DFT results

Q: What does r2SCAN+rVV10 give for a surface Ti atom (bonded to 6 N; 3.6 Å below the surface's top heavy atom; one of 12 alike) of TiN(111), with a full layer of F in the places of the next N (remark: an idealized termination)?
A: The shortest bond length Ti-N is 2.11 Å and the longest bond length Ti-N is 2.13 Å.